Calculated properties

## trigonal HgI2 (P-3m1)
r2SCAN+rVV10, averaged at 300 K results
mean hole mass: 0.78 mₑ
expt.: HgI2 (phase not stated): hole mass 1.025 m_e (in the basal plane, polaron mass, at 5 K or lower, cyclotron resonance)

## orthorhombic CuLuBaSe3 (Cmcm)
PBE, averaged at 300 K results
mean hole mass: 0.686 mₑ

## tetragonal Sn2InBr5 (I4/mcm)
r2SCAN, averaged at 300 K results
mean hole mass: 0.98 mₑ

## rhombohedral CdCa2Li6O6 (R-3)
r2SCAN, averaged at 300 K results
mean hole mass: 4.65 mₑ

## monoclinic VSbO4 (C2/c)
r2SCAN, averaged at 300 K results
mean hole mass: 1.03 mₑ

## rhombohedral InRhK2H6 (R3m)
a calculation of effective masses (r2SCAN on HSE06's structure, without spin-orbit coupling) results
mean hole mass: 3.04 mₑ
density-of-states mass of the electrons: 1.19 mₑ
electron mass in the lightest direction: 0.45 mₑ
electron mass in the heaviest direction: 0.68 mₑ
electrons' distance to the next band at their edge: 2.19 eV
density-of-states mass of the holes: 8.62 mₑ

## tetragonal AlTlK2S4 (I-4)
r2SCAN, averaged at 300 K results
mean hole mass: 1.67 mₑ

## orthorhombic Hg2AsCl (Pmma)
r2SCAN+D4, averaged at 300 K results
mean hole mass: 0.33 mₑ

## orthorhombic Ga2PSCl (Pmn21)
r2SCAN+D4, averaged at 300 K results
mean hole mass: 0.40 mₑ

## stibioclaudetite (SbAsO3)
r2SCAN+D4, averaged at 300 K results
mean hole mass: 3.38 mₑ

## triclinic CdKGeAs2 (P-1)
r2SCAN+rVV10, averaged at 300 K results
mean hole mass: 0.90 mₑ

## chalcopyrite MgSiN2 (I-42d)
a calculation of effective masses (r2SCAN on HSE06's structure, without spin-orbit coupling) results
mean hole mass: 1.78 mₑ
density-of-states mass of the electrons: 0.42 mₑ
electron mass in the lightest direction: 0.39 mₑ
electron mass in the heaviest direction: 0.45 mₑ
electrons' distance to the next band at their edge: 0.88 eV
density-of-states mass of the holes: 4.41 mₑ